Computed values

[RPBE on r2SCAN geometries] Ta2N in #162, Ni diffusing by the vacancy mechanism, on the Ta sublattice, in a pair with one Ta vacancy (remark: the same calculation in r2SCAN missed its lab check): E_a for diffusion at constant c_v = 2.77 eV
[r2SCAN+rVV10] shorted ferroelectric capacitor of (001)-oriented HfO2 (space group Pca2_1) with SrO-terminated SrVO3(001) electrodes, 8 cation planes thick, cubic perovskite SrVO3 strained to fit the film, abrupt single-domain model, polarization counted from cubic fluorite (remark: this method missed its lab check; the electrode is strained by up to 7.2%; sensitive to spin; includes any change in the interface's bonding): change in electron barrier height on polarisation reversal (pointing away from the electrode minus towards it) = -0.51 eV, Φ_n(P away from electrode) − Φ_n(P toward electrode), scaled to a thick film = -0.44 eV, effective screening length = -0.035 Å
[HISS] interstitial H near the interface of Al2O3 on 4H-SiC(0001), 5.2 Å into the 4H-SiC from interface 1, the Si face, (0001), of 4H-SiC against Al2O3, bonded to 1 C + 1 Si at charge +1, bonded to 4 Si at charge -1 (remark: one site in one model; the same calculation in HSE06 missed its lab check): effective Hubbard correlation energy U of the defect at charge 0 = -1.53 eV
[r2SCAN+SOC + Boltzmann transport with a constant mean free path] Heusler ScCu2In in #225, r2SCAN lattice parameters and atomic positions (remark: the same calculation in r2SCAN missed its lab check; the mean Hall coefficient's sign depends on the scattering that is assumed): low-field Hall coefficient R_0 at T = 295 K = 1.59 ×10⁻¹⁰ m³/C